Calculated properties

Compound  Space group  Method  Mean atomic volume [A^3/atom]
rhombohedral IrCu6  R-3m, #166  LDA  11